Simulation summary

compound, symmetry, functional, result
La2ScAlO6, "P21/c, No. 14", r2SCAN, bulk modulus B 178 GPa
Tl2ZnS4, I-42m, "the learned potential PET-MAD, at its own relaxed structure and not DFT's", equilibrium volume V0 from a machine-learned potential 25.37 Å³ per atom; MLIP formation energy -0.419 eV atom⁻¹; machine-learning force field (MLFF) energy above rival phases 67 meV/atom
LaBi(BO3)2, "P21/m, No. 11", PBE, mass density 6.20 g/cm3; ΔE vs. competing phases 26 meV/atom; cohesive energy per atom 6.24 eV atom⁻¹
thallium selenite, "C2/m, No. 12", r2SCAN+rVV10, mass density 7.32 g/cm3; cohesive energy per atom 3.58 eV atom⁻¹
RbSbBr6, "F-43m, No. 216", r2SCAN+rVV10, cell volume per atom 36.5 Å³ per atom
Na2CuBe3P3, "P-6m2, No. 187", r2SCAN+rVV10, cell volume per atom 16.6 Å³ per atom
Mg4Ni5Si3, "Amm2, No. 38", r2SCAN, cell volume per atom 13.1 Å³ per atom
MgCo4F10, C2, r2SCAN+U, "maximum atomic magnetic moment μ_max 2.65 μ_B; μ_0M_s 0.41 T; lowest energy among non-FM spin configurations, referenced to FM -10 meV per magnetic atom"